A (100) thin film of TiNiSi$_2$ (thickness: approx. 11 Å, indexing: ordered cell, substitution: Ta for outermost Ti) was studied in TM, where its density of electronic states g(E) within roughly 0.2 eV on either side of the Fermi level equals 0.656 states/eV per atom.
Within GGA-PBEsol, the (110) surface of Y3ScIr4 in P4/mmm (11.6 Å film) (remark: doubtful) is found to have a density of electronic states g(E) within roughly 0.2 eV on either side of the Fermi level of 0.827 states/eV per atom.
Mg$_8$La(110) in #139 (t$_{film}$ = 13.6 Å) was studied in optB88-vdW, where its density of electronic states g(E) within roughly 0.2 eV on either side of the Fermi level equals 0.572 states/eV per atom.
Zr6SnBi2 in P-62m was studied in AM05, where its density of electronic states g(E) within roughly 0.2 eV on either side of the Fermi level equals 0.454 states/eV per atom.
Ni$_6$AuZn$_5$(001) in #10 (t$_{film}$ = 18.7 Å) was studied in HSE, where its density of electronic states g(E) within roughly 0.2 eV on either side of the Fermi level equals 0.248 states/eV per atom.
AgAuPdSn(110) in #216 (t$_{film}$ = 18.4 Å) was studied in r²SCAN+rVV10, where its density of electronic states g(E) within roughly 0.2 eV on either side of the Fermi level equals 0.334 states/eV per atom.
Within GGA-PBEsol, Ba$_2$CuN$_2$(100) in #139 (t$_{film}$ = 6.0 Å) is found to have a density of electronic states g(E) within roughly 0.2 eV on either side of the Fermi level of 0.555 states/eV per atom.
CaZn$_2$Sn$_2$(100) in #139 (t$_{film}$ = 6.7 Å) was studied in GGA-PBEsol, where its density of electronic states g(E) within roughly 0.2 eV on either side of the Fermi level equals 0.550 states/eV per atom.